DFT results

Within rev-vdW-DF2//r²SCAN+rVV10, the reaction GeH4(g) + H* → GeH3* + H2(g) (exchange with a surface group; the molecule's Ge atom gives one of its own H atoms to the leaving group, and takes the surface's) at a surface Ge atom on Ge(111) surface with H termination (lateral cell area of 1.25 nm²) (remark: not checked against measurements) is found to have an adsorption energy prior to reaction, negative for binding of -0.13 eV, a reaction energy after desorption of the gaseous product, relative to the separated reactants of -0.47 eV, a pre-desorption reaction energy, from separated reactants to adsorbed products of -0.51 eV and a desorption energy of the volatile product of 0.04 eV.

Within harmonic transition-state theory on rev-vdW-DF2, the reaction Ru(cymene)(tmm)* → Ru(CH2C(CH)CH2)(cymene)* + H* on Ru(0001) precovered with 7.5 O per nm² (1.59 nm² cell, cymene: p-cymene, tmm: trimethylenemethane) (remark: this method missed its lab check on clean surfaces' barriers; may be too fast, as any rise to the separated fragments isn't counted) is found to have a lg(k_fwd/s⁻¹) at 200 °C of 8.7, a lg(k_fwd/s⁻¹) at 300 °C of 9.4 and a lg(k_fwd/s⁻¹) at 400 °C of 10.0.

N_O-F complex near the a-Al₂O₃/a-InGaZnO₄ interface (within non-crystalline InGaZnO₄, 0.2 Å from interface no. 1) was studied in hybrid DFT (HSE06) (remark: one site in one model; its depth differs with its charge; this method missed its lab check), where its isotropic part of the 14N hyperfine tensor at the atom with the largest spin, charge state +5 equals 135.1 MHz.

Within ωB97M-V/C-PCM//B3LYP-D4, the H₃PO₄-assisted Si-N hydrolysis step in aqueous etching of SiBN (modeled by the Si(NH₂)₃-NHBH₂ cluster) (associative pathway, 3 additional explicit waters, etchant concentration 1 mol/L) (remark: this method missed its lab check; in ωB97M-V/SMD it lies below a neighboring minimum, so is no barrier from that side) is found to have a Gibbs free energy of TS3 (H transfer) relative to the separated reactants at 25 °C of -35.7 kJ/mol.